Simulation summary

| crystal | space group | case | method | remark | result |
|---|---|---|---|---|---|
| baddeleyite-type ScOF | - | +2% biaxial strain in the (001) plane | DFT-r2SCAN | doubtful | hole mass (harmonic mean over directions) 1.554 m_e; energy relative to the unstrained cell 7.533 meV/atom |
| intermetallic NbCu3 | #221 | on the lattice of NbRu3 | DFT-r2SCAN | doubtful | density of states within about 0.2 eV of the Fermi level 0.843 states/eV per atom; largest spin moment on one atom 1.212 μB |
| Sn2GeSe6 | - | sheet | r2SCAN+SOC | - | calculated band gap 0.69 eV |
| V5C4N | #166 | - | DFT-PBEsol | - | lowest optical phonon at the zone centre (negative if imaginary) 133.3 cm⁻¹ |
| Y4AlSiNO8 | #14 | - | DFT (LDA) | doubtful: it includes the strain energy of another functional's geometry | formation energy -3.56 eV per atom |
| intermetallic TaPt2Ni | #119 | - | rev-vdW-DF2 | - | density of states within about 0.2 eV of the Fermi level 0.397 states/eV per atom; mean Fermi velocity 4.680 10⁵ m/s; energy relative to the Pmmn structure 65.61 meV/atom |
| intermetallic Sc4LiAg3 | #123 | - | DFT-PBEsol | - | bulk modulus 68 GPa |
| Ca2CPNIBr | #6 | - | HLE17 | doubtful | hole mass (harmonic mean over directions) 2.135 m_e |
| InGeTe2 | #227 | - | DFT-r2SCAN | - | density of states within about 0.4 eV of the Fermi level 0.380 states/eV per atom; energy relative to the R-3m order 2.683 meV/atom |
| intermetallic CdNi2Al | #123 | - | DFT-PBEsol | - | bulk modulus 149 GPa |
| ordered AgZnAl0.5Ga0.5Se3 | #1 | - | PET-OMAD-S+D3(BJ) (machine-learned potential) | - | formation energy -0.46 eV per atom |
| MnFe2Ga | P4/mmm | - | PET-OMat-S (machine-learned potential) | not the ground state | volume 12.2 Å³ per atom |